Computed values

Mg$_{2}$Cd$_{2}$TeSe$_{3}$ (space group #1) | r2SCAN | calculated bandgap: 1.98 eV
rhombohedral graphite (C), under uniaxial strain of -2% in the [0001] direction | r2SCAN+rVV10 | calculated bandgap: 0.00 eV [lab value: unstrained C (diamond, Fd-3m): band gap 5.3 eV (300 K)]
W$_{3}$VCrN$_{5}$ (space group #160), under 1.5 GPa | PBEsol (remark: not the ground state) | calculated bandgap: 0.00 eV
Li$_{7}$Sn (space group #2), lattice parameters set to Li$_{7}$Al values | HSE06 | calculated bandgap: 0.00 eV
IrAgCu2Al4 (space group P3m1), -1.6% uniaxial strain along [0001] | rev-vdW-DF2 | calculated bandgap: 0.00 eV
Cu$_{2}$Ge$_{3}$Se$_{5}$ (space group #166) | r2SCAN | calculated bandgap: 0.00 eV
In2AlGaS4 (space group C2), C2 order with 100% unlike pairs | SCAN0 | calculated bandgap: 1.82 eV
PtAu$_{4}$ (space group #71) | LDA (VWN) | calculated bandgap: 0.00 eV
Ca$_{3}$Nb$_{2}$TiO$_{9}$ (space group #164) | HSE06 | calculated bandgap: 0.00 eV
PdPtSi$_{2}$ (space group #99), under uniaxial strain of +1% in the [100] direction | SOGGA | calculated bandgap: 0.00 eV
Sr$_{3}$CdPtO$_{6}$ (space group #15), lattice parameters set to Sr$_{3}$CuPtO$_{6}$ values | HSE06 | calculated bandgap: 4.00 eV
CSe$_{2}$ (space group #205), under 0.5 GPa | HSE06+D3 | calculated bandgap: 3.35 eV
CS$_{2}$ (space group #64), under 0.5 GPa | HSE06+D3 | calculated bandgap: 4.02 eV
Au$_{3}$AgIn$_{3}$Sb$_{2}$ (space group #21) | HSE06 | calculated bandgap: 0.00 eV
Ti$_{8}$W (space group #139) | HSE06 | calculated bandgap: 0.00 eV
BiSbSeTe$_{2}$ (space group #5) | B3LYP | calculated bandgap: 0.90 eV